Simulation summary

[r2SCAN on HSE06 geometries] monoclinic HfO2, Si_{Hf}, charge +1, spin 1/2, about C1 symmetry: spin population summed over all Hf atoms = -0.02 electrons, spin population summed over all O atoms = 1.03 electrons, spin population summed over all Si atoms = -0.01 electrons